Computed values

BaMgPF in P4/nmm, tetragonal, (101)-oriented surface, 7.8 Å thick by HLE17 => ionization energy 5.16 eV